Computed values

## Cu(100) (Fm-3m)/BaTiO3(100) (P4mm)
r²SCAN+rVV10 results
remark: this method failed a lab check: work of separation
work of separation (WoS): 1.40 J m⁻²

## SiGe(110) (F-43m)/Si3Ge(112) (P-4m2) [diamond structure (110)] interface
r²SCAN+rVV10 with HSE06 band edges results
VBM of SiGe relative to Si3Ge: 0.215 eV
CBM of SiGe relative to Si3Ge: 0.399 eV

## NiSi2(111) (Fm-3m)/Co(0001) (P6_3/mmc)
r²SCAN+rVV10 results
work of separation (WoS): 3.34 J m⁻²
shortest interatomic distance across the interface: 2.14 Å
work function difference (NiSi2 minus Co): -0.482 eV

## single-layer GaSe/RuO2(110)
r²SCAN+rVV10 results
unrelaxed W_sep: 0.357 J m⁻²
interlayer spacing at the contact: 2.34 Å
contact work function: 5.46 eV
ΔE_vac on adding the sheet: -0.0796 eV

## MoTe2(0001) (P6_3/mmc)/ZrO2(101) (P4_2/nmc) interface
r²SCAN+rVV10 with HSE06 band edges results
VBM of MoTe2 relative to ZrO2: 2.55 eV
CBM of MoTe2 relative to ZrO2: -1.93 eV

## PdGe contact to SiGe(110)
r2SCAN results
energy per unit interface area: 0.961 J m⁻²

## Cmcm TiSi2(021) on R-3m KDyS2(0001)
r²SCAN+rVV10 results
remark: this method failed a lab check: work of separation
work of separation (WoS): 0.353 J m⁻²

## α-yttrium sulfide fluoride
r²SCAN+rVV10 results
bulk modulus B0: 117 GPa

## Sc2Ge (space group Pnma, #62)
r2SCAN results
cell volume per atom: 20 A^3/atom

## P42/mmc PtS(110) on Fd-3m Si(100), fit 2
r²SCAN+rVV10 with HSE06 band edges results
VBM of PtS relative to Si: -0.507 eV
CBM of PtS relative to Si: -0.0561 eV

## C(110) (Fd-3m)/BN(110) (F-43m) interface
r²SCAN+rVV10 with HSE06 band edges results
VBM of C relative to BN: 1.67 eV
CBM of C relative to BN: 1.18 eV

## CuTe bilayer
r²SCAN+rVV10 results
normal stiffness: 46.2 GPa/nm
tangential stiffness: 20.6 GPa/nm
spacing between the closest atomic planes of the two layers: 3.28 Å